r2SCAN run on RuRb₂O₂F₄ (space group C2/m, monoclinic) finished: Rb 4p electron count per atom (filled states) = 6.0, centroid of the occupied Rb 4p PDOS (E_VBM = 0) = -8.64 eV, Ru 4d electron count per atom (filled states) = 5.4, centroid of the occupied Ru 4d PDOS (E_VBM = 0) = -4.40 eV, O 2p electron count per atom (filled states) = 4.5, centroid of the occupied O 2p PDOS (E_VBM = 0) = -2.89 eV
r2SCAN run on AuPd₆Sb (space group P6̄m2, hexagonal) finished: CIELAB lightness = 81, CIELAB a* (+ red, − green) = 1, CIELAB b* = 4, C* value in CIELAB color space = 4
HSE06 run on CdCs₂I₃Cl (space group Immm, orthorhombic) finished: calculated minimum direct energy gap = 3.10 eV, calculated electronic band gap E_g with SOC included = 2.65 eV, calculated SOC-corrected minimum direct gap = 2.79 eV
r2SCAN run on Sn₂Ca₅As (space group I4/mcm, tetragonal) finished: ⟨q_Bader⟩(Ca) = 1.31 e, ⟨q_Bader⟩(Sn) = -1.98 e, ⟨q_Bader⟩(As) = -2.22 e
r2SCAN run on Al₉Pt₂La (space group I4₁/amd, tetragonal) finished: real part of the relative permittivity at 633 nm = -6.8, absorptive part ε_2 of the complex permittivity for 633 nm light = 27
r2SCAN run on Cs₂AsF₆Cl (space group R3̄m, rhombohedral) finished: Cs 5p electron count per atom (filled states) = 6.0, centroid of the occupied Cs 5p PDOS (E_VBM = 0) = -6.21 eV, As 4s electron count per atom (filled states) = 0.6, centroid of the occupied As 4s PDOS (E_VBM = 0) = -11.00 eV, As 4p electron count per atom (filled states) = 0.9, centroid of the occupied As 4p PDOS (E_VBM = 0) = -7.24 eV
r2SCAN+rVV10 run on C₂₆H₄₆O₄ (space group P1̄, triclinic) finished: elastic constant C11 = 32.4 GPa, elastic constant C12 = 6.6 GPa, elastic constant C13 = 21.6 GPa, elastic constant C22 = 25.3 GPa, elastic constant C23 = 5.5 GPa, elastic constant C33 = 21.4 GPa
r2SCAN run on InZnZrSc (space group Pmmm, orthorhombic) finished: elastic constant C44 = 40.2 GPa, elastic constant C55 = 77.8 GPa, elastic constant C66 = 82.4 GPa